{"formula": "Si₄TiW", "sg": "#38", "xc": "DFT (PBEsol)", "maximum distance from Ti to its first-shell neighbors [Å]": 2.680}
{"formula": "AlCoPtTi", "sg": "#47", "case": "-0.8% biaxial strain in the (001) plane", "xc": "DFT (PBE)", "maximum distance from Ti to its first-shell neighbors [Å]": 2.897, "strain perpendicular to the (001) plane [%]": 0.766}
{"formula": "HfTiO4", "sg": "Pmn21", "case": "at 2 GPa", "xc": "DFT (PBE)", "maximum distance from Ti to its first-shell neighbors [Å]": 2.025, "relative volume change [%]": -0.941}
{"formula": "titanium dioxide-B", "case": "-1% biaxial strain in the (001) plane", "xc": "DFT (PBEsol)", "maximum distance from Ti to its first-shell neighbors [Å]": 2.134, "strain perpendicular to the (001) plane [%]": 0.822}
{"formula": "HfNiSi₄Ti₂", "sg": "#6", "case": "+0.75% biaxial strain in the (100) plane", "xc": "DFT (r2SCAN)", "maximum distance from Ti to its first-shell neighbors [Å]": 2.754, "strain perpendicular to the (100) plane [%]": -0.573}
{"formula": "Ca₂MnO₈Ti₂", "sg": "#12", "case": "-1% biaxial strain in the (001) plane", "xc": "DFT (PBEsol)", "maximum distance from Ti to its first-shell neighbors [Å]": 2.067, "strain perpendicular to the (001) plane [%]": 1.015}
{"formula": "lithium orthotitanate (Li₄TiO₄)", "sg": "#63", "case": "+0.5% uniaxial strain along [001]", "xc": "DFT (PBE)", "maximum distance from Ti to its first-shell neighbors [Å]": 1.842, "mean transverse normal strain [%]": -0.149}
{"formula": "O₉Pb₃Ti₂Zr", "sg": "#6", "case": "+1% biaxial strain in the (010) plane", "xc": "DFT (PBEsol)", "remark": "doubtful", "maximum distance from Ti to its first-shell neighbors [Å]": 2.267}
{"formula": "TiW", "sg": "#65", "case": "+3% uniaxial strain along [010]", "xc": "DFT (PBEsol)", "maximum distance from Ti to its first-shell neighbors [Å]": 2.794, "mean transverse normal strain [%]": -1.089}
{"formula": "C54 titanium disilicide", "sg": "#70", "case": "+3% biaxial strain in the (010) plane", "xc": "DFT (PBE)", "maximum distance from Ti to its first-shell neighbors [Å]": 2.815, "strain perpendicular to the (010) plane [%]": -0.471}
{"formula": "ordered Hf₀.₂₅Ti₀.₇₅Si", "sg": "#6", "case": "-0.5% biaxial strain in the (001) plane", "xc": "DFT (PBEsol)", "maximum distance from Ti to its first-shell neighbors [Å]": 2.818, "strain perpendicular to the (001) plane [%]": 0.444}
{"formula": "N₅Nb₂TaTi₂", "sg": "#12", "case": "+1% biaxial strain in the (010) plane", "xc": "DFT (PBEsol)", "maximum distance from Ti to its first-shell neighbors [Å]": 2.180, "strain perpendicular to the (010) plane [%]": -0.714}